{"formula": "Ga₃B₃As₄Bi₂", "sg": "#156", "xc": "r2SCAN meta-GGA", "density of states within about 0.4 eV of the Fermi level [states/eV per atom]": 0.205}
{"formula": "CoNiAl₁₂", "sg": "#2", "case": "+1.2% axial strain in the [001] direction", "xc": "LAK", "density of states within about 0.4 eV of the Fermi level [states/eV per atom]": 0.374}
{"formula": "Ti₃C₂Si MAX phase", "case": "[112̄0]–[0001] shear strain: +0.75%", "xc": "r2SCAN meta-GGA", "density of states within about 0.4 eV of the Fermi level [states/eV per atom]": 0.301, "energy relative to the unstrained cell [meV/atom]": 0.326, "shear stress [GPa]": 1.178}
{"formula": "Ga", "sg": "#166", "xc": "r2SCAN meta-GGA", "density of states within about 0.4 eV of the Fermi level [states/eV per atom]": 0.230}
{"formula": "magnetite (Fe3O4)", "sg": "Fd-3m", "case": "+1.5% shear strain between [110] and [001]", "xc": "r2SCAN meta-GGA", "remark": "doubtful: the cells may be in different spin or electronic states, so their differences needn't come from the stated change", "density of states within about 0.4 eV of the Fermi level [states/eV per atom]": 0.389, "spin polarisation near the Fermi level [%]": -72.70, "energy relative to the unstrained cell [meV/atom]": -2.281}
{"formula": "Zr₃Ni₄Ge₄", "sg": "#71", "case": "+2.4% equibiaxial strain in (001)", "xc": "GGA-PBEsol", "density of states within about 0.4 eV of the Fermi level [states/eV per atom]": 0.447, "energy relative to the unstrained cell [meV/atom]": 16.71, "mean in-plane stress, positive in tension [GPa]": 7.496}
{"formula": "Ba₄MnCuSi₆", "sg": "#42", "xc": "GGA-PBEsol", "remark": "not the ground state", "density of states within about 0.4 eV of the Fermi level [states/eV per atom]": 0.563, "spin polarisation near the Fermi level [%]": -24.36, "shear modulus (Hill average) [GPa]": 38.68, "Young's modulus (Hill average) [GPa]": 94.39, "largest spin moment on one atom [μB]": 3.419, "Poisson's ratio (Hill average)": 0.220}
{"formula": "CaRuCuSi₂", "sg": "#5", "xc": "GGA-PBEsol", "density of states within about 0.4 eV of the Fermi level [states/eV per atom]": 0.469, "energy relative to the I-4m2 order [meV/atom]": -32.84}
{"formula": "CrMoMn₂Rh₁₂", "sg": "#139", "xc": "v2-sregTM", "density of states within about 0.4 eV of the Fermi level [states/eV per atom]": 1.000, "spin polarisation near the Fermi level [%]": 26.96, "largest spin moment on one atom [μB]": 3.447}
{"formula": "BaCaCu₈P₄", "sg": "#12", "xc": "r2SCAN-L", "density of states within about 0.4 eV of the Fermi level [states/eV per atom]": 0.355}
{"formula": "AuZnAs", "sg": "P4/nmm", "xc": "r2SCAN meta-GGA", "remark": "doubtful", "density of states within about 0.4 eV of the Fermi level [states/eV per atom]": 0.378, "energy relative to the F-43m order [meV/atom]": 57.01}
{"formula": "ZrTiVN3", "sg": "P3m1", "xc": "GGA-PBEsol", "density of states within about 0.4 eV of the Fermi level [states/eV per atom]": 0.545}